Formula & Space group & System & Functional & Remark & Result \\
\hline
TiW3N4 & Imm2 & (100) surface, 5.7 Å film & HSE12s & - & electronic DOS in a window of about ±0.2 eV centered on the Fermi energy 0.469 states/eV per atom \\
Nb3Se2 & I4/mmm & sheet, 2 layers & r²SCAN & - & electronic DOS in a window of about ±0.2 eV centered on the Fermi energy 0.355 states/eV per atom \\
PtNi6Zn2 & C2/m & - & HSE & - & electronic DOS in a window of about ±0.2 eV centered on the Fermi energy 0.365 states/eV per atom; spin polarization near EF -36.10 %; largest on-site spin moment 0.860 μ_B \\
ScHf5C6 & C2/m & (010) facet, thickness t = 9.8 Å & HSE12s & - & electronic DOS in a window of about ±0.2 eV centered on the Fermi energy 0.294 states/eV per atom \\
Cu5In & P-62m & (10-10) facet, thickness t = 15.9 Å & HSE & - & electronic DOS in a window of about ±0.2 eV centered on the Fermi energy 0.247 states/eV per atom \\
MoIr2Co & I4/mmm & (100) facet, thickness t = 3.8 Å & r²SCAN+rVV10 & - & electronic DOS in a window of about ±0.2 eV centered on the Fermi energy 1.014 states/eV per atom; largest on-site spin moment 2.072 μ_B \\
W2IrPt & P4/mmm & - & GGA-PBEsol & - & electronic DOS in a window of about ±0.2 eV centered on the Fermi energy 0.572 states/eV per atom; average Fermi velocity 5.015 10⁵ m/s; Hill shear modulus 188.9 GPa; Young's modulus (Voigt–Reuss–Hill average) 479.0 GPa; elastic modulus C11 712.8 GPa; elastic modulus C12 90.82 GPa \\
Sr3CaZn2 & P4mm & (110) surface, 8.1 Å film & HSE & doubtful & electronic DOS in a window of about ±0.2 eV centered on the Fermi energy 0.768 states/eV per atom \\
Pt3Bi4Te2 & P31m & (10-10) facet, thickness t = 18.3 Å & GGA-PBEsol & - & electronic DOS in a window of about ±0.2 eV centered on the Fermi energy 0.462 states/eV per atom \\
Rh2Pd3 & - & (0001) slab, ~11 Å thick ({111} of the parent cubic lattice), outermost Rh replaced by Ru & LDA & - & electronic DOS in a window of about ±0.2 eV centered on the Fermi energy 1.501 states/eV per atom \\
IrB & - & (11-20) film, about 14 Å thick & LDA & - & electronic DOS in a window of about ±0.2 eV centered on the Fermi energy 0.448 states/eV per atom \\
Pd8SbP2 & C2/m & (100) facet, thickness t = 3.5 Å & HSE & - & electronic DOS in a window of about ±0.2 eV centered on the Fermi energy 0.511 states/eV per atom \\
ZrRuCoGa & F-43m & - & GGA-PBEsol & - & electronic DOS in a window of about ±0.2 eV centered on the Fermi energy 0.147 states/eV per atom; Hill shear modulus 89.41 GPa; Young's modulus (Voigt–Reuss–Hill average) 233.5 GPa; elastic modulus C11 315.8 GPa; elastic modulus C12 142.6 GPa; elastic modulus C44 91.34 GPa \\
AgCu5 & P4/mmm & (110) facet, thickness t = 5.6 Å & HSE & - & electronic DOS in a window of about ±0.2 eV centered on the Fermi energy 0.304 states/eV per atom \\
Sr6Pt2Au & P-31m & - & GGA-PBEsol & - & electronic DOS in a window of about ±0.2 eV centered on the Fermi energy 0.488 states/eV per atom \\
La3P2 & R-3m & (11-20) facet, thickness t = 4.1 Å & GGA-PBEsol & - & electronic DOS in a window of about ±0.2 eV centered on the Fermi energy 1.310 states/eV per atom \\
PdCu8 & I4/mmm & - & HISS & - & electronic DOS in a window of about ±0.2 eV centered on the Fermi energy 0.201 states/eV per atom \\
Zr5C4 & R-3m & (10-11) facet, thickness t = 8.6 Å & HSE & - & electronic DOS in a window of about ±0.2 eV centered on the Fermi energy 0.376 states/eV per atom \\
rhombohedral vanadium sesquioxide & - & (11-20) facet, thickness t = 7.2 Å & GGA-PBEsol & - & electronic DOS in a window of about ±0.2 eV centered on the Fermi energy 0.529 states/eV per atom; spin polarization near EF 12.27 %; largest on-site spin moment 0.759 μ_B \\
ScHfZn2 & Fm-3m & (110) surface, 6.9 Å film & LDA & - & electronic DOS in a window of about ±0.2 eV centered on the Fermi energy 1.044 states/eV per atom \\
Pd3Au4 & Immm & - & r²SCAN & - & electronic DOS in a window of about ±0.2 eV centered on the Fermi energy 0.439 states/eV per atom \\
ScNiGe & Pnma & (010) facet, thickness t = 6.1 Å & LDA & - & electronic DOS in a window of about ±0.2 eV centered on the Fermi energy 0.671 states/eV per atom \\
RhGa4 & P-421c & (101) facet, thickness t = 7.9 Å & GGA-PBEsol & doubtful & electronic DOS in a window of about ±0.2 eV centered on the Fermi energy 0.243 states/eV per atom \\
Y2Sc2CSb2 & I4/mmm & (100) facet, thickness t = 4.4 Å & HSE & - & electronic DOS in a window of about ±0.2 eV centered on the Fermi energy 0.774 states/eV per atom \\
PuRh3 & Pm-3m & (111) facet, thickness t = 4.5 Å & LDA & - & electronic DOS in a window of about ±0.2 eV centered on the Fermi energy 3.961 states/eV per atom \\
Ti2TaGe & P4/mmm & (110) surface, 7.0 Å film & r²SCAN+SOC & - & electronic DOS in a window of about ±0.2 eV centered on the Fermi energy 0.917 states/eV per atom \\
Sc3Ni2Ga & P4/mmm & - & BEEF-vdW & - & electronic DOS in a window of about ±0.2 eV centered on the Fermi energy 0.678 states/eV per atom \\
MnFe2CoPt2 & P4mm & - & r²SCAN & - & electronic DOS in a window of about ±0.2 eV centered on the Fermi energy 0.458 states/eV per atom; spin polarization near EF -6.74 %; largest on-site spin moment 3.186 μ_B \\
PtNb2S6 & C2/m & sheet, 1 layer & LDA & - & electronic DOS in a window of about ±0.2 eV centered on the Fermi energy 0.154 states/eV per atom \\
Ag3Te & I4/mmm & (100) facet, thickness t = 10.7 Å & HSE & - & electronic DOS in a window of about ±0.2 eV centered on the Fermi energy 0.119 states/eV per atom \\
Sr3Au2Ge2 & - & (001) slab, film thickness ~14 Å, plane indexed on the ordered lattice, Ca replacing the outermost Sr atoms & OFR2 & - & electronic DOS in a window of about ±0.2 eV centered on the Fermi energy 0.834 states/eV per atom \\
Hf6In2N & P-3m1 & (0001) facet, thickness t = 10.2 Å & r²SCAN+SOC & - & electronic DOS in a window of about ±0.2 eV centered on the Fermi energy 1.127 states/eV per atom \\